First-principles data

Mo(CO)6 on the bare (110) surface of rutile SnO2, not dissociated, surface concentration 0.78E14 cm-2 / r2SCAN+rVV10 / deformation energy of the surface 0.08 eV / deformation energy of the adsorbate 0.17 eV / interaction energy of the deformed adsorbate and surface -1.40 eV / nonlocal dispersion term of the adsorption energy -0.51 eV